DFT results

[r2SCAN] intermetallic ScHfCuGa [F-43m]: Ga 4s electron count per atom (filled states) = 1.2, centre of gravity of the occupied Ga 4s states with respect to the Fermi energy = -6.93 eV, Ga 4p electron count per atom (filled states) = 2.7, centre of gravity of the occupied Ga 4p states with respect to the Fermi energy = -2.60 eV
[r2SCAN] Ni1 P1 S1 [P2_1/c]: interband contribution to ε2 at 0.5 eV = 46, interband contribution to ε2 at 0.75 eV = 23, interband contribution to ε2 at 1 eV = 14, interband contribution to ε2 at 1.25 eV = 11, interband contribution to ε2 at 1.5 eV = 12, interband contribution to ε2 at 2 eV = 17